According to HSE06, a Mo interstitial defect (Mo_i) in corundum (Al2O3) (charge +2, spin 1, about S6 symmetry, nucleus: Al with 6 O at 1.82 to 2.00 Å, 3.71 Å from the atom with the most spin, mean of 6 alike) (remark: the isotropic part lacks core polarization) has a smallest-magnitude principal component of A(²⁷Al) of 2.85 MHz, an intermediate-magnitude principal value of the ²⁷Al hyperfine tensor of 2.88 MHz and a largest-magnitude principal value of the ²⁷Al hyperfine tensor of 4.58 MHz. At the PBE0-D3(BJ) on r2SCAN+rVV10 geometries level, the reaction Ge-Ge + H2 → Ge-H + H-Ge of one molecule with one Ge-Ge bond in GeSe (amorphous) (3 typical bonds, averaged) (remark: barely checked against measurements; a learned potential made the glass; probably about 0.2 eV too low, to judge by coupled cluster on molecules; many such bonds gave no path; a higher saddle may lie on the way) shows an ETS − E(lowest state of the molecule beside the bond) of 1.29 eV. At the RPBE//r2SCAN+rVV10 level, the etch step (*Ge)GeCl3 + HF(g) → *GeH + GeCl3F(g) (HF breaking the last Ge-Ge back bond; once the site has reacted with 2 Cl2) on Ge(100)-2×1 with the dangling bond of every dimer atom saturated by one Cl (supercell cross-section 1.28 nm²) (remark: not checked against measurements; includes the strain of a crowded layer; may include the relief of strain in an etched pit) shows a reaction energy from separated reactants to separated products of -2.70 eV. According to r2SCAN, substitutional Zn on an Si site near the amorphous SiO2/amorphous InGaZnO4 interface (z = 0.8 Å into a-SiO2 (z = 0 at interface 2), bonding neighbors: 4 O) (remark: one site in one model; a metastable level in HSE06; includes a wider rearrangement of the stack; involves a charge at which the stack's own anions bond to each other; not converged with the cell's size; the same calculation in HSE06 missed its lab check) has a trap energy ET − EV for the 0/-1 transition, with respect to the a-InGaZnO4 valence band of 0.66 eV. At the HSE06 level, the Nb-S pair (Nb_Hf–S_O) in monoclinic HfO2 (charge -1, spin 1, on the O site with 3 Hf at a mean 2.08 Å, about C1 symmetry, nucleus: O with 3 Hf at 2.12 to 2.23 Å and 1 Nb at 2.24 Å, 2.24 Å from the atom with the most spin) shows an isotropic ¹⁷O hyperfine constant A_iso of 1.38 MHz, an axial component of the ¹⁷O hyperfine tensor, (A∥ − A_iso)/2 of 1.62 MHz, a quadrupolar coupling constant χ of oxygen-17 of -1.48 MHz, a ηQ of 0.17, a Voronoi atomic spin population ρ of 0.056 electrons and an atomic p spin population ρp (PAW sphere) of 0.010 electrons. At the TASK on r2SCAN geometries level, Se-doped BP (F-43m, 6.7×10²⁰ cm⁻³, 1.56% of P sites substituted) (regularly spaced neutral dopants, constrained to the pristine r2SCAN cell, no SO coupling) (remark: the same calculation in HSE06 missed its lab check) shows a computed bandgap shift upon doping, measured between the host-like band edges of -0.017 eV. According to harmonic transition-state theory on r2SCAN+rVV10//rev-vdW-DF2, the reaction SiH3N(CH3)2* → SiH2N(CH3)2* + H* on Si-terminated IrSi(011) (axes b < a < c) precovered with 3.8 N(CH3)2 per nm² (cell cross-section 1.57 nm^2) (remark: the same calculation in rev-vdW-DF2 missed its lab check on clean surfaces' barriers; the layer rearranges into a higher form than its reference, and a lower one may exist; any barrier to entering the layer is left out; may be too fast, as any rise to the separated fragments isn't counted) has a log10 of the reactive sticking coefficient at 300 °C, neglecting site blocking by the layer of -2.8. According to r2SCAN+rVV10, a Pbcn-phase Hf0.5Zr0.5O2 supercell with substitutional doping of 6.25 Al per 100 cations and 3.12 H per 100 anions (stress-free, Hf15Zr15Al2O62H2 SQS supercell, one configuration) (remark: not checked against measurements) has a shortest axis of the pseudocubic unit cell of 4.942 angstrom, a median of the three pseudocubic lattice parameters of 5.163 angstrom and a long-axis lattice parameter of the pseudocubic cell of 5.629 angstrom. According to PBEsol, the band of the Si-O stretch of OH bonded to Si (mixed with the motion of the slab's own bonds; one mode per cell) at the reacting site before the step O-HfCl3* + H2 → O-HfHCl2* + HCl (earlier: HfCl4 binds at O-H and loses Cl as HCl) on α-cristobalite SiO2(101) surface with 4.9 single silanol groups per nm² (supercell cross-section 1.6 nm²) (remark: not checked against measurements) has a surface-normal component of the infrared intensity per cell of 17 km/mol. At the r2SCAN level, Mg/Nb co-substituted Pca2₁ HfO2 (Mg on 3.12% of cation sites, Nb on 6.25% of cation sites) (zero stress, single Hf29Nb2MgO64 SQS, homogeneous polarization switching via Pbcm, O ions crossing the cation planes) (remark: not checked against measurements) shows a ΔEsw (switching barrier) of 171.5 meV per formula unit, an energy of the polarization-reversed state with respect to the starting state, for a fixed dopant arrangement of -1.9 meV per formula unit and a c-axis spontaneous polarization, half the polarization change on switching of 70.0 μC/cm2. At the PBEsol on HSE06 geometries level, the C-Si pair (C_N–Si_B) in h-BN in P6_3/mmc (S = 1/2 center of roughly Cs symmetry in charge state +1, lattice constants from experiment) shows a net unpaired spin on all boron atoms combined of 0.10 electrons, a net unpaired spin on all carbon atoms combined of 0.56 electrons, a net unpaired spin on all nitrogen atoms combined of 0.32 electrons and a net unpaired spin on all silicon atoms combined of 0.02 electrons. According to HSE06 on r2SCAN geometries, an O atom (bonded to 3 Ga; 3.09 Å from the defect) at an O vacancy (charge +2; the missing O was bonded to 2 Ga; nearest metals Ga at 2.5 Å, Ga at 2.9 Å, Ga at 3.2 Å, Ga at 3.4 Å and Ga at 3.6 Å) in a-Ga2O3 (remark: such values missed their lab check; a learned potential made the glass; includes a lasting rearrangement of the glass) has a ¹⁷O quadrupole coupling C_Q (eQV_zz/h) of 5.93 MHz. According to r2SCAN ΔSCF, Ir substituting for Ga (Ir_Ga) in CuAu-type InGaAs2 (In and Ga in alternate (001) planes (the real alloy is mostly random), charge +2, atom: As with 1 Ir at 2.37 Å, 1 Ga at 2.56 Å and 2 In at 2.70 Å, 2.4 Å from the defect) (remark: such values missed their lab check; one k-point can split like atoms by about 0.3 eV; less sure, as charge may have moved towards the hole) has an As 3d XPS chemical shift relative to the defect-free host of 0.66 eV and a final-state term of the As 3d CLS (referenced to the defect-free bulk) of -0.22 eV. At the HSE06 level, N-vacancy defect near the interface of an amorphous Al2O3 film on amorphous Si3N4 (z = 3.1 Å into a-Si3N4 (z = 0 at interface 2), bonding neighbors: 3 Si) (remark: one site in one model; not converged with the cell's size; this method missed its lab check) shows an effective Hubbard correlation energy U of the defect at charge 0 of -0.93 eV. At the LDA level, MgO in the rock-salt structure with Zn occupying 8 of the 16 Mg sites in the cell (1 SQS cell, unstressed, sp. gr. P1, apc ≤ bpc ≤ cpc, monodomain, 0 K, const. strain) (remark: the same calculation in r2SCAN+rVV10 missed its lab check; r2SCAN+rVV10 misses the rise in permittivity seen in real (Be,Mg)O films) shows a lowest principal static dielectric constant of 14.6, an intermediate principal component of the diagonalized static dielectric tensor of 15.0 and a largest principal static dielectric constant of 15.6. According to r2SCAN + T-matrix and Boltzmann transport, Gd on C's site in C in Fd-3m (neutral, 1 unpaired electron) (remark: this method missed its lab check; leaves out scattering by the defect's spin or reorientation; the force constants are rough; its structure depends on the supercell's size) has a defect density required to reduce the lattice thermal conductivity by 10% at 300 K of 6e+17 per cm³ and a defect density required to reduce the lattice thermal conductivity by 50% at 300 K of 1.1e+19 per cm³. According to r2SCAN on r2SCAN+rVV10 geometries, a surface W atom (bonded to 10 W, and to W and Cl of the adsorbate; 0.1 Å above the adsorbate-free surface's top heavy atom; one of 4 alike) beside the adsorbed product of the step WCl4* → WCl3* + Cl* (earlier: WCl5 dissociates at its bond to Cl) on adsorbate-free W (110) facet (adsorbed at an areal density of 0.88/nm²) (remark: the product may have lower forms) has a Bader atomic charge q(W) in the electronic ground state of 0.28 e, a q_Bader(W) with the core hole (hole charge included) of -0.32 e and a max–min spread in initial-state W 4f7/2 chemical shifts among like atoms of 0.27 eV. According to PBE0-D3(BJ)/SMD//B3LYP-D4 with 12 explicit outer waters, the aqueous ligand substitution [Zr(OH)4(H2O)2] + C7H6O2 → [Zr(C7H5O2)(OH)3(H2O)2] + H2O (ligand, in any protonation state: benzoate) (remark: not checked against measurements, and ωB97M-V/SMD's mean absolute error on binding constants is 2.5 log units) has a log K at 25 °C of 3.5. According to CCSD(T) with measured sublimation enthalpies, the reaction Ni(CH2CHCH2)Cp(g) + 3 CH3CH2OH(g) → Ni(s) + 8/3 CH3CHCH2(g) + 3 CH3CHO(g) has a change in enthalpy on reaction, ΔH, at 298 K of 0.65 eV. According to r2SCAN+rVV10//rev-vdW-DF2, hydrogen transfer to the surface (SiH3N(CH3)2* → SiH2N(CH3)2* + H*) on tetragonal WSi2(112) with Si termination and an initial Si adatom density of 14.5 nm⁻² (cell cross-section 1.24 nm^2) (remark: the same calculation in rev-vdW-DF2 missed its lab check on clean surfaces' barriers; the search may have missed a lower arrangement of the layer) has an ETS − EIS, with the adsorbed reactant as initial state of 0.81 eV and an ETS relative to the gas-phase reactant of -0.47 eV. According to r2SCAN+rVV10, tetragonal P42/nmc ZrO2 co-doped with Al on 6.25% of cation sites and Cl on 3.12% of anion sites (stress-free, Zr30Al2O62Cl2 SQS supercell, one configuration) has a mean Born effective charge on Al atoms of 3.08 e, a mean Born effective charge on Zr atoms of 5.39 e, a mean Born effective charge on O atoms of -2.67 e and a mean Born effective charge on Cl atoms of -1.20 e. At the RPBE ΔSCF on r2SCAN+rVV10 geometries level, a C atom (in C2H5S; bonded to 3 H and C) of reacted EtSH (split into C2H5S (on Ti) and H (on Ti)) on adsorbate-free Ti (0001) facet (adsorbed at an areal density of 0.84/nm²) (remark: not checked against measurements; other products may be lower) shows a core-level C 1s binding-energy shift (relative to C bonded to 3 H and C in gaseous EtSH, after adding the adsorbate-free surface's work function) of -1.24 eV. According to DD-r2SCAN, Ga on Al's site next to interstitial N in wurtzite AlN in P63mc (in its lowest form at each charge) (remark: not checked against measurements) has a defect relaxation volume in charge state +1 at EF = E_VBM of 13.2 Å3, a defect relaxation volume in charge state +1 at EF = E_CBM of 20.3 Å3, a ∂E^f/∂ε_biax, (001) plane, tensile ε > 0, q = +1, EF = VBM of -166 meV/%, a dE_f/dε for uniaxial stress ∥ [100] (ε > 0 in tension, q = +1, EF = E_VBM, min. over orientations) of -80 meV/% and a max ∂E_form/∂ε for [100] uniaxial stress, tension positive, maximum taken over orientations, charge state q = +1, εF = VBM of -17 meV/%. According to harmonic transition-state theory on rev-vdW-DF2, the reaction Ru(EtCp)2* → Ru(EtCp)* + (EtCp)* on Al-terminated RuAl(100) precovered with 6.2 CH3 per nm² (cell cross-section 1.61 nm^2) (remark: this method missed its lab check on clean surfaces' barriers; only an estimate, as no saddle converged; may be too fast, as any rise to the separated fragments isn't counted) has a log10 of the forward rate constant in s⁻¹ at 200 °C of -16.2, a log10 of the forward rate constant in s⁻¹ at 300 °C of -11.2, a log10 of the forward rate constant in s⁻¹ at 400 °C of -7.7 and a log10 of the reactive sticking coefficient at 300 °C, neglecting site blocking by the layer of -23.2.